| compound | case | method | remark | ¹⁷O C_Q [MHz] | η (EFG) |
|---|---|---|---|---|---|
| amorphous InGaZnO$_4$ with a low mass density of 5.24 g cm⁻³ | O atom (bonded to 3 Zn; 3.30 Å from the defect) at an O vacancy holding one H (charge -1; as H on metal; the missing O was bonded to 1 Ga and 2 Zn; nearest metals Zn at 1.6 Å, Ga at 1.7 Å, Zn at 2.1 Å, Zn at 2.8 Å and Zn at 3.7 Å) | r²SCAN | such values missed their lab check; a learned potential made the glass; it may ionize in a larger cell; metals trap two of the electrons, and in HSE06 such forms are almost never as stable as charge +1 | 3.86 | 0.33 |